r2SCAN+rVV10 with HSE06 band edges predicts that R-3c In5Cl9(11-20) on Cm B4C(010) has a valence offset (film less substrate) of -0.93 eV and a conduction offset (film less substrate) of -1.03 eV.